First-principles data

HfRhNiZn in I-4m2, (100) slab, 6.0 Å slab
functional: r²SCAN
avg. NN distance rNN: 2.592 Å
film thickness (nucleus to nucleus): 4.324 Å
minimum interatomic distance: 2.545 Å

Mg6Ir2Rh, (0001)-cut slab, film thickness ~8 Å, plane indexed on the ordered lattice, Hg replacing the outermost Mg atoms
functional: GGA-PBEsol
avg. NN distance rNN: 2.658 Å
thickness d from the bottommost to the topmost atom: 6.874 Å
substituent–host nearest-neighbor distance in the film: 2.716 Å

RuPt2Au in R-3m, (11-20) slab, 6.9 Å slab
functional: r²SCAN
avg. NN distance rNN: 2.632 Å
film thickness (nucleus to nucleus): 5.806 Å
minimum interatomic distance: 2.448 Å

Ba2EuReO6 in Fm-3m, (110) slab, 8.9 Å slab
functional: GGA-PBEsol
remark: not the ground state
avg. NN distance rNN: 2.118 Å
film thickness (nucleus to nucleus): 8.254 Å
minimum interatomic distance: 1.802 Å

TiRu2Al in P4/mmm, (110) slab, 8.5 Å slab
functional: r²SCAN
avg. NN distance rNN: 2.577 Å
film thickness (nucleus to nucleus): 6.385 Å
minimum interatomic distance: 2.559 Å

NbV2W3Mo6 in Cmmm, (010) slab, 4.7 Å slab
functional: r²SCAN
avg. NN distance rNN: 2.541 Å
film thickness (nucleus to nucleus): 3.057 Å
minimum interatomic distance: 2.475 Å

Ru4Ni in Immm, (110) slab, 8.6 Å slab
functional: r²SCAN
avg. NN distance rNN: 2.552 Å
film thickness (nucleus to nucleus): 6.373 Å
minimum interatomic distance: 2.540 Å

MgPd8 in I4/mmm, (100) slab, 8.2 Å slab
functional: r²SCAN
avg. NN distance rNN: 2.698 Å
film thickness (nucleus to nucleus): 6.821 Å
minimum interatomic distance: 2.681 Å

ZrVSb, (100)-cut slab, film thickness ~8 Å, plane indexed on the ordered lattice, Bi replacing the outermost Sb atoms
functional: GGA-PBEsol
avg. NN distance rNN: 2.722 Å
thickness d from the bottommost to the topmost atom: 7.005 Å
substituent–host nearest-neighbor distance in the film: 2.896 Å

SrPtIn4 in Cmcm, (110) surface, 4.4 Å film
functional: r²SCAN
avg. NN distance rNN: 2.806 Å
film thickness (nucleus to nucleus): 3.190 Å
minimum interatomic distance: 2.699 Å

Ca2AlF8, (100) film, about 13 Å thick (on the ordered crystal's own axes), with Sr for the outermost Ca
functional: GGA-PBEsol
avg. NN distance rNN: 1.980 Å
thickness d from the bottommost to the topmost atom: 11.43 Å
substituent–host nearest-neighbor distance in the film: 2.267 Å

SrPd2Bi in Pna21, (010) surface, 9.7 Å film
functional: r²SCAN
avg. NN distance rNN: 2.817 Å
film thickness (nucleus to nucleus): 8.536 Å
minimum interatomic distance: 2.648 Å

CsAgTeS3 in P21/c, (001) slab, 12.2 Å slab
functional: GGA-PBEsol
avg. NN distance rNN: 2.566 Å
film thickness (nucleus to nucleus): 13.10 Å
minimum interatomic distance: 2.311 Å

RbNa2NiO2 in I4/mmm, (100) slab, 9.3 Å slab
functional: r²SCAN
avg. NN distance rNN: 2.148 Å
film thickness (nucleus to nucleus): 7.556 Å
minimum interatomic distance: 1.760 Å

ZrRu2Si2 in I4/mmm, (100) slab, 6.1 Å slab
functional: r²SCAN
avg. NN distance rNN: 2.448 Å
film thickness (nucleus to nucleus): 4.218 Å
minimum interatomic distance: 2.291 Å

CaSn2Te3 in P-3m1, (10-10) surface, 11.6 Å film
functional: HSE
avg. NN distance rNN: 2.989 Å
film thickness (nucleus to nucleus): 10.48 Å
minimum interatomic distance: 2.832 Å

LaIrAl3 in I4mm, (100) slab, 4.3 Å slab
functional: r²SCAN
avg. NN distance rNN: 2.534 Å
film thickness (nucleus to nucleus): 3.466 Å
minimum interatomic distance: 2.437 Å

ScNi2Cu4 in I4/mmm, (101) slab, 3.7 Å slab
functional: r²SCAN
avg. NN distance rNN: 2.404 Å
film thickness (nucleus to nucleus): 2.287 Å
minimum interatomic distance: 2.287 Å

TiV4Pt5 in P4/mmm, (110) slab, 3.8 Å slab
functional: r²SCAN
avg. NN distance rNN: 2.517 Å
film thickness (nucleus to nucleus): 2.396 Å
minimum interatomic distance: 2.411 Å

cadmium oxide in P63/m, (10-10) slab, 19.7 Å slab
functional: r²SCAN
avg. NN distance rNN: 2.121 Å
film thickness (nucleus to nucleus): 17.55 Å
minimum interatomic distance: 2.068 Å

ScCo6Ge6 in P6/mmm, (10-11) slab, 7.5 Å slab
functional: r²SCAN
avg. NN distance rNN: 2.386 Å
film thickness (nucleus to nucleus): 6.430 Å
minimum interatomic distance: 2.258 Å

Ag8P in I4/mmm, (100) slab, 8.6 Å slab
functional: r²SCAN
avg. NN distance rNN: 2.739 Å
film thickness (nucleus to nucleus): 7.052 Å
minimum interatomic distance: 2.568 Å

YFe4Ge2 in P42/mnm, (100) slab, 3.6 Å slab
functional: GGA-PBEsol
avg. NN distance rNN: 2.301 Å
film thickness (nucleus to nucleus): 2.985 Å
minimum interatomic distance: 2.140 Å

VNi5 in C2/m, (110) surface, 9.4 Å film
functional: r²SCAN
avg. NN distance rNN: 2.403 Å
film thickness (nucleus to nucleus): 8.189 Å
minimum interatomic distance: 2.368 Å